Calculations on the reaction [C2H5O]* + MoOCl4 → Cl* + [C2H5O]MoOCl3 at a full inhibitor layer of ethanol (bound by EtOH + OH* → C2H5O* + H2O; 3.4 per nm²) on amorphous SiO$_2$ with 4.1 OH per 100 Å² of surface (1.45 nm² surface unit cell) with HSE06-D3(BJ)//r2SCAN+rVV10 (remark: not checked against measurements; an unconfirmed saddle; one patch of a glass that a learned potential made; the slab has a lower form) yield a transition-state energy relative to the separated reactants of 0.49 eV and a ΔE‡ (from the adsorbed state) of 1.28 eV.